Simulation summary

Q: What does PBE0-D3(BJ) on r2SCAN+rVV10 geometries give for the reaction Ga-O + H2 → Ga-H + H-O of one molecule with one Ga-O bond in Ga2O3 glass (one representative bond, d(Ga–O) = 1.87 Å, forming ∠Ga–O–Ga = 111° and 121°, attacked Ga bound to 4 O, leaving O to 3 Ga) (remark: a learned potential made the glass)?
A: The calculated gamma-point energy gap of the simulation cell before exposure to the molecule is 4.58 eV and the calculated Γ-point band gap of the supercell in the pre-reaction complex is 4.60 eV.

Q: What does PBEsol on HSE06 geometries give for Os_In in c-In2O3 (charge +2, spin 3/2, on the In site with 6 O at a mean 2.18 Å, about S6 symmetry, nucleus: Os with 6 O at 1.97 to 1.98 Å, part of the defect and with the most spin)?
A: The spin density integrated over the atom's Voronoi cell is 1.853 electrons.

Task: estimate the r2SCAN+rVV10 result for a 5-atom cobalt nucleus on the clean monoclinic ZrO2(-111) surface (most stable 3D or vertical isomer).
Answer: shortest intracluster Co–Co distance 2.20 Å, distance to the nearest surface O atom 1.91 Å, total Bader charge of the cluster 0.61 e, net spin magnetization of the cluster by Hirshfeld partitioning 9.2 Bohr magnetons and cluster–substrate binding energy excluding the relaxation of the detached cluster (positive = bound) 6.15 eV

Q: What does HISS give for an O vacancy near the interface of orthorhombic Hf0.5Zr0.5O2(100) on amorphous Al2O3 (2.8 Å into orthorhombic Hf0.5Zr0.5O2 from interface 2, site bonded to 2 Hf + 2 Zr) (remark: one site in one model; the same calculation in HSE06 missed its lab check)?
A: The thermodynamic transition level (+2/+1) with respect to the valence band maximum of orthorhombic Hf0.5Zr0.5O2 is 4.44 eV, the thermodynamic transition level (+1/0) with respect to the valence band maximum of orthorhombic Hf0.5Zr0.5O2 is 4.58 eV, the thermodynamic transition level (0/-1) with respect to the valence band maximum of orthorhombic Hf0.5Zr0.5O2 is 5.92 eV and the thermodynamic transition level (-1/-2) with respect to the valence band maximum of orthorhombic Hf0.5Zr0.5O2 is 6.25 eV.

Task: estimate the PBE0-D3(BJ)//ωB97X-D3(BJ) result for the gas-phase dissociation NbCl4(NHtBu) → NbCl3(NHtBu) + Cl (remark: not checked against measurements).
Answer: bond dissociation energy (BDE) at 0 K 2.94 eV

Task: estimate the HISS result for Hg_Mg in B1 MgO (net spin moment: 1 μB for charge +1, 0 μB for charge 0) (remark: such barriers missed their lab check, and real ones can be far lower).
Answer: Marcus barrier for valence-band hole capture by the 0 charge state 0.01 eV

Q: What does r2SCAN-D4/SMD//B3LYP-D4 give for Al-N bond breaking by H2O, with assistance from NH3, in the water-solvated Al(OH)2(H2O)-NHAl(OH)2(H2O) cluster model of AlN (3 additional explicit water molecules, 1 M etchant, hydrolysis) (remark: this method missed its lab check; the metal has fewer neighbors than in many solids, so may react far more easily than its film; the metal may hold too few waters; ωB97M-V's barriers on metals are below measured ones; forms with a further bridge, which can be much lower, were left out)?
A: The lg(k/s⁻¹) per bond from Eyring theory at 25 °C and c(etchant) = 1 mol/L is 5.3.

Q: What does optB88-vdW//rev-vdW-DF2 give for the reaction Mo(CH2CHCH2)Cp(CO)2* + H* → Mo(CH2CHCH2)(CO)2* + CpH* on Mo(110) precovered with 11.4 H per nm² (1.75 nm² surface supercell) (remark: the same calculation in rev-vdW-DF2 missed its lab check on clean surfaces' barriers; the barrier may be too high, as the path starts above the reactants' lowest state; only an estimate, as no saddle converged; the clean surface's cell may differ in width; the clean surface's value is doubtful; it binds differently on the clean surface)?
A: The TS energy shift, covered minus clean surface, gas-referenced is 1.78 eV.

Q: What does r2SCAN+rVV10 give for tetragonal (P42/nmc) HfO2:Gd with Gd at a cation-site fraction of 12.5% and compensating V_O at an O-site fraction of 3.12% (0% biaxial strain relative to the polar phase's (111) plane, lowest-energy orientation for this phase, one Hf28Gd4O62 SQS cell) (remark: the tetragonal cell is distorted, and is tetragonal only on average)?
A: The mean Bader net atomic charge on gadolinium is 2.22 e, the mean Bader net atomic charge on hafnium is 2.73 e and the mean Bader net atomic charge on oxygen is -1.38 e.

Task: estimate the ωB97M-V//ωB97X-D3(BJ) result for the gas-phase dissociative ionization e⁻ + SbH(iPr)2 → SbH(iPr) + iPr⁺ + 2 e⁻ (remark: not checked against measurements).
Answer: thermochemical threshold at 0 K 9.41 eV

Q: What does CCSD(T)//ωB97X-D3(BJ) give for gas-phase DEA of Si(tBu)F3 yielding SiF3⁻ and a neutral tBu radical (remark: not checked against measurements)?
A: The thermochemical threshold at 0 K is 1.60 eV.

Q: What does HSE06 ΔSCF on r2SCAN+rVV10 geometries give for a C atom (in C12H33HfN4; bonded to 3 H and N; C-N 1.47 Å) of reacted Hf(NEtMe)4 (turned into C12H33HfN4 (with H from the slab, on Hf and O)) on (-111)-oriented monoclinic HfO2 with a hydroxylated surface holding 2.3 terminal OH, 2.3 bridged OH and 2.3 H2O per square nanometre (adsorbate coverage of 0.76 per nm²) (remark: its lab check passed, but had no case like this; other products may be lower)?
A: The C 1s binding energy (referenced to the vacuum level of the adsorbate-free surface, calibrated to one measured line) is 290.81 eV.

Q: What does r2SCAN+rVV10 on rev-vdW-DF2 geometries give for an ordered monolayer of the sulfonic acid C6H6O3S (R-SO3H → RSO3* + H*, R = phenyl, H* on a surface anion) on bare rutile TiO2(110) (5.23 molecules per nm², 2 per cell) (remark: not checked against measurements; sensitive to the slab's thickness; not every molecule is bonded to the surface; protons moved, so the layer isn't quite the equation's product)?
A: The energy of reaction per attached molecule starting from the unfunctionalised substrate and the gas (negative if downhill) is -1.88 eV.

Q: What does r2SCAN+rVV10 + harmonic transition-state theory on rescaled rev-vdW-DF2 geometries and vibrations give for inward diffusion of N at the Si-terminated (021) facet of C49-TiSi2 (axes a < c < b, the most weakly bound atom of an adsorbed layer of 4.9 N atoms/nm² (4 per cell), with the others left on the surface, from its most stable site on the surface to that up to 2.37 Å deep) (remark: not checked against measurements; the real surface would probably be partly covered by its own adatoms)?
A: The log₁₀[k(200 °C)/s⁻¹] is -4.1, the log₁₀[k(300 °C)/s⁻¹] is -1.1 and the log₁₀[k(400 °C)/s⁻¹] is 1.0.

Task: estimate the r²SCAN result for Mg and Ta co-doped wurtzite GaN (8.33% and 4.17% of cation sites, respectively) (stress-free, single Ga42Mg4Ta2N48 special quasirandom structure, lowest-barrier path found without constraints for polarization reversal in 48 formula units) (remark: not checked against measurements).
Answer: transition-state energy for polarization switching, relative to the initial polar state 105.2 meV per formula unit

Q: What does r2SCAN+rVV10//rev-vdW-DF2 give for the reaction Rh(acac)(CO)2(g) → Rh(s) + CH2C(OH)CHCO(g) + 1/2 C2H2(g) + 2 CO(g) + H2(g) (acac: acetylacetonate) (remark: this method missed its lab check, putting depositions too far uphill)?
A: The ZPE-uncorrected reaction energy (electronic energies only) is 5.44 eV, the reaction free energy at 200 °C with each gas at 1 bar is 2.56 eV, the reaction free energy at 300 °C with each gas at 1 bar is 2.04 eV and the reaction free energy at 400 °C with each gas at 1 bar is 1.53 eV.

Task: estimate the HSE result for Si_Hf-N_O in HfZrO4 in Pc (polar orthorhombic phase, Hf and Zr in alternate (001) planes, charge 0, spin 1/2, on the O site with 2 Hf and 1 Zr at a mean 2.11 Å, about C1 symmetry, nucleus: Zr with 6 O at 2.11 to 2.31 Å and 1 N at 2.32 Å, 2.32 Å from the atom with the most spin) (remark: this charge is never the stable one).
Answer: quadrupolar coupling constant of ⁹¹Zr -31.8 MHz, EFG asymmetry parameter η 0.72, spin density integrated over the atom's Voronoi cell -0.008 electrons, s-projected spin magnetization within the atom's PAW sphere -0.003 electrons, atomic p spin population ρp (PAW sphere) -0.001 electrons and d-projected spin magnetization within the atom's PAW sphere -0.007 electrons

Q: What does r²SCAN give for H_i-P_In in zinc-blende InP (charge state +1, C_3v symmetry) (remark: further local modes may be missing)?
A: The H-P bond distance at the defect in the 64-site cell with one k-point is 1.426 Å, the average distance between the defect P atom and 3 neighboring P atoms (64-site supercell, single k-point) is 2.275 Å and the total spin magnetic moment is 0 Bohr magnetons.

Q: What does DD-r2SCAN give for S_C-P_Si in 4H-SiC (lowest-energy structure taken separately for each charge) (remark: the pair may not be bound; not checked against measurements)?
A: The relaxation volume in charge state +2 with the Fermi level at the valence band maximum is 8.8 Å^3, the relaxation volume ΔV_rel of the +2 charge state, Fermi energy at the conduction band edge is 9.8 Å^3, the sensitivity of the defect formation energy to biaxial tensile strain in the (001) plane, charge state +2, electron chemical potential at the VBM is -326 meV/%, the rate of change of the formation energy with uniaxial-stress tensile strain along [100], q = +2, Fermi energy at the valence band edge, lowest value over orientations is -146 meV/% and the max. dE_f/dε over orientations (uniaxial stress ∥ [100], tensile ε > 0, q = +2, EF = E_VBM) is -98 meV/%.

Q: What does rev-vdW-DF2 give for the band of the antisymmetric N-C stretch of CH3 bonded to N (3 modes per cell) at the reacting site after the step O-H* + Hf(NMe2)4 → O-Hf(NMe2)3* + HNMe2 on AlN(10-10) with OH and H coadsorbed one per site on all first-layer Al and N atoms respectively (0.9 nm² supercell) (remark: the product may have lower forms)?
A: The intensity-weighted band centre (harmonic) is 1145 cm-1.

Task: estimate the r2SCAN+rVV10 result for a surface O atom (bonded to 2 Al, and to In of the adsorbate; 0.2 Å below the adsorbate-free surface's top heavy atom) beside reacted InMe3 (split into C2H6In (on O) and CH3 (on Al)) on bare amorphous Al2O3 (coverage 0.90 per nm²) (remark: one small patch, and a learned potential made the glass; other products may be lower).
Answer: minimum O–Al bond length 1.70 Å, O-Al bond length (max) 1.87 Å and r(O_surf–In_ads) 2.22 Å

Task: estimate the transition-state theory on HSE06-D3(BJ)//r2SCAN+rVV10 with a CCSD(T) cluster correction result for the reaction O-SiH3* + HCOOH → O-SiH2(O2CH)* + H2 (co-reactant's ligand exchange; following O-H* + SiH3(NiPr2) → O-SiH3* + HNiPr2; the grafted Si is bonded to one O of the surface) on α-cristobalite SiO2(101) surface with 4.9 single silanol groups/nm² (1.63 nm² surface cell) (remark: r2SCAN+rVV10 missed its lab check on barriers).
Answer: lg(r/s⁻¹) per vacant site for reaction from the gas phase at 100 °C and 1 Torr -10.3, lg(r/s⁻¹) per vacant site for reaction from the gas phase at 200 °C and 1 Torr -8.2, lg(r/s⁻¹) per vacant site for reaction from the gas phase at 300 °C and 1 Torr -6.7, lg(r/s⁻¹) per vacant site for reaction from the gas phase at 400 °C and 1 Torr -5.7, log10(kf/s⁻¹) at 100 °C starting from the adsorbed pre-reaction complex -8.5 and log10(kf/s⁻¹) at 200 °C starting from the adsorbed pre-reaction complex -4.3

Task: estimate the HSE result for a Si dangling bond (backed by two Si and one Ge) near the interface of SiO2 on Si0.5Ge0.5(001) strained to Si (0.8 Å into the Si0.5Ge0.5 from interface 2, total charge 0, reaction: Si-H + H′2 → Si-H′ + HH′) (remark: one path at one site in one model; this method missed its lab check).
Answer: barrier for the forward reaction 2.37 eV, backward barrier 2.01 eV and ΔE = E_final − E_initial 0.36 eV

Q: What does r²SCAN give for an O atom (bonded to 2 In and 1 Ga; 2.60 Å from the defect) at an O vacancy with one H 3.3 Å away (charge -1; as H on metal; the missing O was bonded to 3 In and 1 Zn; the metals nearest to the vacant site are In at 1.7 Å, In at 2.1 Å, In at 2.5 Å, In at 2.7 Å and Zn at 3.7 Å) in a-In–Ga–Zn–O with cation ratio In:Ga:Zn = 3:1:2 (remark: such values missed their lab check; a learned potential made the glass; it may ionize in a larger cell; metals trap two of the electrons, and in HSE06 such forms are almost never as stable as charge +1)?
A: The ¹⁷O NMR quadrupolar coupling parameter C_Q is 5.09 MHz and the EFG asymmetry parameter η is 0.24.

Q: What does PBE0-D3(BJ)//ωB97X-D3(BJ) give for the gas-phase product complex Ti(CH3CH(CH3)O)3(SiH3)·SiH3OCH(CH3)2 from the silylation Ti(CH3CH(CH3)O)4 + Si2H6 (singlet state) (remark: not checked against measurements)?
A: The enthalpy change from the free reactants at 298 K is 17.1 kJ mol⁻¹.

Task: estimate the transition-state theory on HSE06-D3(BJ)//r2SCAN+rVV10 with a CCSD(T) cluster correction result for the etch step (*N)2(*NH)SiH + HF(g) → (*N)2SiHF···*NH2 (HF adding across the Si-N back bond (to *NH)) on β-Si3N4(0001) with 6.0 × 10¹⁴ NH2/cm² and 6.0 × 10¹⁴ NH/cm² (1.50 nm² supercell) (remark: r2SCAN+rVV10 missed its lab check on barriers; a higher saddle may lie on the way).
Answer: log₁₀[k(25 °C)/s⁻¹] for reaction from the adsorbed complex -11.3, log₁₀[k(250 °C)/s⁻¹] for reaction from the adsorbed complex -1.0 and log₁₀[k(600 °C)/s⁻¹] for reaction from the adsorbed complex 4.5

Task: estimate the DFT-LDA result for neodymium-doped TiO2 anatase (2 Nd in place of titanium and 1 vacant oxygen site in 12 formula units) (relaxed to zero stress, lowest-energy configuration sampled, SG P1, axes as in ideal anatase, a ≤ b) (remark: the same calculation in r2SCAN+rVV10 missed its lab check; the anatase cell is partly reconstructed).
Answer: frequency of the soft mode polarized along b 537 cm-1 and soft-mode dielectric strength normalised to the sum over all polar phonons (E ∥ b) 0.07

Task: estimate the r2SCAN on r2SCAN+rVV10 geometries result for reacted SiMe3Cl (split into C3H9Si (on O) and Cl (on La)) on bare hexagonal La2O3(0001) (coverage 0.83 per nm²) (remark: other products may be lower).
Answer: vacuum-level shift upon adsorption (vs. the adsorbate-free surface) 0.10 eV

Task: estimate the HSE06 (partly with r2SCAN force constants) + T-matrix and Boltzmann transport result for Mg_i in zinc-blende InAs in F-43m (+2 charge state, 1 × 10²⁰ defects per cm³, excluding phonon scattering by free carriers) (remark: the same calculation in r2SCAN missed its lab check on dopants that give free carriers; the defect's scattering is probably a little low).
Answer: average defect scattering rate of 0.5 THz phonons from the force-constant difference alone 0.027 ns⁻¹, average defect scattering rate of 1 THz phonons from the force-constant difference alone 1.1 ns⁻¹, average defect scattering rate of 1.5 THz phonons from the force-constant difference alone 30 ns⁻¹ and average defect scattering rate of 2 THz phonons from the force-constant difference alone 76 ns⁻¹

Task: estimate the r2SCAN molecular dynamics result for one impact of a neutral 25 eV Ar atom on bare a-InGaZnO4 (perpendicular incidence, impact site 0.1 Å from the centre of the largest hollow among the top atoms, path missing O (1.8 Å below the top) by 1.13 Å and Zn (2.4 Å below the top) by 1.83 Å, slab temperature 0 K) (remark: not checked against measurements; the total energy wasn't well conserved; one trajectory, not a mean; a learned potential made the glass).
Answer: kinetic energy Ek of Ar after scattering from the surface 1.64 eV and final-to-initial energy ratio of scattered Ar 6.6 %

Q: What does PBEsol on r2SCAN geometries give for an extra nickel atom in compacted amorphous SiO2 (net charge +2, Fermi energy at midgap, cell average over ground-state sites) (remark: not checked against measurements; the glass is a bond-switching model)?
A: The incorporation energy with respect to bulk Ni is 4.55 eV and the solution energy relative to a free Ni atom is -0.91 eV.

Task: estimate the r²SCAN result for P21/c Hf0.25Zr0.75O2 with 12.5% of the cations replaced by Sc, charge-balanced by O vacancies at 3.12% site concentration (no applied stress, one SQS realization with cell contents Zr21Hf7Sc4O62) (remark: not checked against measurements).
Answer: calculated bandgap energy (counting any defect levels) 3.9 eV